α-cristobalite SiO₂(101) with single silanols (one OH per surface Si) at 4.9 per nm², reaction O-Hf(OMe)3* + H2O + H2O → O-Hf(OH)(OMe)2* + MeOH + H2O (co-reactant's ligand exchange; following O-H* + Hf(OMe)4 → O-Hf(OMe)3* + MeOH; the grafted Hf is bonded to one O and one OH of the surface), slab model with a 1.63 nm² lateral cell
functional: RPBE//r2SCAN+rVV10
remark: r2SCAN+rVV10 missed its lab check on barriers; a lower path may exist
activation barrier (from the adsorbed state): 0.35 eV
transition-state energy (relative to the separated reactants): -0.26 eV
reverse barrier (from the adsorbed products): 0.28 eV
overall barrier (largest rise from any state to a later one, desorption included): 0.54 eV

Si(111), with one H on each top Si atom, etch step (*Si)GeHF2 + HF(g) + H2O(g) → *SiH + GeHF3(g) + H2O(g) (HF breaking the last Ge-Si back bond, with H2O as the proton's relay), 1.15 nm² cell
functional: r2SCAN+rVV10
remark: this method missed its lab check on barriers
activation barrier (from the adsorbed state): 1.72 eV
transition-state energy (relative to the separated reactants): 0.73 eV
reverse barrier (from the adsorbed products): 1.23 eV